Au₂Cu₂Ni₅ (space group #71) was studied in EAM (force field), where its volume per atom equals 12.4 Å3/atom.